Simulation summary

* fluorinated wurtzite ZnO(10-10), with 11.9 F per nm², ligand transfer F* + Al(CH3)3 → CH3* + AlF(CH3)2, which hands CH3 to a top Zn atom (originally bonded to 4 F and 1 O; already with 1 CH3 in place of as many F; already 4.5 Å from its original site), 1.34 nm² cell: RPBE//r2SCAN+rVV10 (remark: r2SCAN+rVV10 missed its lab check on barriers; a higher saddle may lie on the way; a lower path may exist; the barrier may be largely the molecule's release from another site; the surface is metastable, as it has a lower form) activation barrier (from the adsorbed state) 1.01 eV, transition-state energy (relative to the separated reactants) 0.06 eV, reverse barrier (from an intermediate) 0.41 eV, overall barrier (largest rise from any state to a later one, desorption included) 1.01 eV
* 3C-SiC, carbon-site bismuth (Bi_C), charge +1, no free-carrier scattering, 1e20 defects/cm³, 300 K, relaxation-time approximation: HSE06 (partly with r2SCAN force constants) + T-matrix and Boltzmann transport (remark: the same calculation in r2SCAN missed its lab check on dopants that give free carriers; the defect's scattering is probably a little low) phonon frequency (below which 50% of the heat is carried) 6.1 THz, phonon mean free path (below which 50% of the heat is carried) 100 nm
* orthorhombic Al3Pt5 (space group Pbam, no. 55), r2SCAN structure, axes c < a < b: r2SCAN + spin-orbit coupling ballistic conductance per area (across the (111) plane) 0.338 ×10¹⁵ S/m²
* a-InGaZnO (In:Ga:Zn = 10:1:1), O atom (bonded to 3 In and 1 Ga; to 3 In without the defect; 2.63 Å from the defect) at interstitial H (charge -1; as H on metal; nearest metals In at 1.8 Å, In at 2.1 Å, In at 2.8 Å, In at 2.8 Å and In at 2.8 Å): r2SCAN meta-GGA (remark: not checked against measurements; a learned potential made the glass; usually not the lowest form at this charge; without the cell's charged background, about 0.2 eV higher per unit of positive charge; with the core hole its sign may differ) initial-state O 1s binding-energy shift (relative to its element's mean in the defect-free film) -0.45 eV, initial-state O 1s binding-energy shift (relative to the same atom without the defect) -0.30 eV
* isolated neutral B–Ba atom pair, lowest electronic state found, relative to the separate atoms: scalar-relativistic LDA (remark: not checked against measurements) interaction energy (1.6 Å apart) 3.532 eV, interaction energy (1.8 Å apart) 0.445 eV, interaction energy (2 Å apart) -0.990 eV, interaction energy (2.2 Å apart) -1.852 eV
* gas-phase ion-pair formation e⁻ + Zr(MeCp)Me(OMe) → Zr(MeCp)(OMe)⁺ + CH3⁻ + e⁻: r2SCAN-D4//ωB97X-D3(BJ) (remark: not checked against measurements) thermochemical threshold energy at 0 K 8.62 eV
* H atom transfer from adsorbed TiHCl3 to the Al-terminated Al3Ti(110) surface, leaving TiCl3*: harmonic transition-state theory on RPBE//rev-vdW-DF2 log10 of the forward rate constant in s⁻¹ (200 °C) 6.8, log10 of the forward rate constant in s⁻¹ (300 °C) 8.0, log10 of the forward rate constant in s⁻¹ (400 °C) 8.9, log10 of the backward rate constant in s⁻¹ (300 °C, per site at unit coverages) 10.7
* the N-terminated rock-salt TiN(111) / L12 Al3Sc(111) junction, listed from the bottom up, matched at 4:1 surface cells, strained by up to 1.8%, close-packed rows parallel: r2SCAN meta-GGA (remark: this method missed its lab check; an idealized interface) work of adhesion (between the lower TiN and the upper Al3Sc) 4.46 J/m²
* H* + Ta(C2H5)Br4* → C2H6* + TaBr4* on Al-terminated Al3Ta(110): optB88-vdW//rev-vdW-DF2 (remark: the same calculation in rev-vdW-DF2 missed its lab check; a lower minimum lies just before the saddle) activation barrier from the separately adsorbed reactants 0.30 eV
* Zn-doped GaAs (F-43m, 8.1×10²⁰ cm⁻³, 3.7% of Ga sites substituted), periodic array of neutral dopants, at the undoped r2SCAN lattice, no spin-orbit coupling: r2SCAN meta-GGA (remark: not checked against measurements) shift of the valence band edge on doping (aligned at the host's cores) 0.094 eV, spectral weight kept by the valence band edge 97 %, share of the valence band edge on Zn 2.5 %, shift of the conduction band edge on doping (aligned at the host's cores) 0.063 eV, spectral weight kept by the conduction band edge 97 %, share of the conduction band edge on Zn 0.5 %
* [Au(NH3)2]⁺(aq), linear, singlet: B3LYP-D4/C-PCM with 12 explicit outer waters mean bond length from Au to ammonia 2.060 Å, number of hydrogen bonds donated to the outer waters 4, number of hydrogen bonds accepted from the outer waters 0.00
* orthorhombic HfO2 (space group Pca2_1, no. 29), oxygen-site carbon complexed with a missing oxygen atom (C_O–V_O), in its lowest form at each charge: HSE06 hybrid DFT (remark: not checked against measurements) slope of the formation energy with tensile biaxial strain in the (001) plane (charge -4, Fermi level at the valence band top) -132 meV/%, slope of the formation energy with tensile strain under uniaxial stress along [100] (charge -4, Fermi level at the valence band top) 93 meV/%
* Hf0.5Zr0.5O2:Y (Pca2₁, 18.8% cation-site substitution, 4.69% of O sites vacant for charge balance), stress-free, one quasi-random Hf13Zr13Y6O61 cell: r2SCAN+rVV10 (remark: the polar phase is strongly distorted; a more distorted form of the stress-free polar phase is lower) density 7.564 g/cm³, effective polar phonon frequency 272 cm-1
* Gd-doped wurtzite AlN with Gd on 33.3% of cation sites, (0001) film at +1% biaxial strain, one quasi-random Al32Gd16N48 cell, uniform polarization reversal through the layered hexagonal structure: HSE06 on r2SCAN+rVV10 geometries (remark: not checked against measurements) switching barrier 321.7 meV per formula unit
* Mg and Zr co-doped wurtzite AlN (8.33% and 8.33% of cation sites, respectively), stress-free, one quasi-random Al40Mg4Zr4N48 cell, uniform polarization reversal through the layered hexagonal structure: r2SCAN+rVV10 (remark: this method missed its lab check; real films switch at far lower fields) intrinsic coercive field from the path's steepest slope (forward) 21.6 MV/cm, intrinsic coercive field from the path's steepest slope (backward) 20.8 MV/cm
* AlN(0001) with every outermost Al atom capped, 75% by NH2 and 25% by NH3, reaction RuCpEt(CO)2 → Ru(C5H5)Et(CO)* + CO (RuCpEt(CO)2 = dicarbonyl(cyclopentadienyl)(ethyl)ruthenium), 1.00 nm² cell, gas at 10 Pa: transition-state theory on ωB97M-V//r2SCAN+rVV10 (remark: r2SCAN+rVV10 missed its lab check on sticking probabilities; a lower path may exist; the polar slab has an unscreened field) log10 of the net rate per site in s⁻¹, ignoring competing reactions (150 °C) -15.2, log10 of the net rate per site in s⁻¹, ignoring competing reactions (250 °C) -12.3, log10 of the net rate per site in s⁻¹, ignoring competing reactions (350 °C) -10.3, log10 of the net rate per site in s⁻¹, ignoring competing reactions (450 °C) -8.9